DFT results

| compound | case | theory | remark | result |
|---|---|---|---|---|
| an O vacancy with added N near the interface of amorphous SiO2 on amorphous InGaZnO4 | 3.3 Å into the amorphous InGaZnO4 from interface 1 | HISS | one site in one model; includes a wider rearrangement of the stack; a lower structure may be missing; the passivant doesn't stay bonded at the defect; an unsure charge correction; its depth differs with its charge; not checked against measurements | binding energy Eb referenced to an isolated N atom, positive for a bound state, for the Fermi level at the valence band maximum of amorphous InGaZnO4 7.45 eV; binding energy Eb referenced to an isolated N atom, positive for a bound state, for the Fermi level at the middle of the amorphous InGaZnO4 band gap 3.90 eV |
| O vacancy with added N near the amorphous Al2O3/amorphous InGaZnO4 interface | distance from interface 2 into the amorphous InGaZnO4: 2.5 Å | r²SCAN | one site in one model; includes a wider rearrangement of the stack; not checked against measurements | energy gain on capture of a free N atom (positive if bound), Fermi level at the a-InGaZnO4 conduction band minimum 5.03 eV |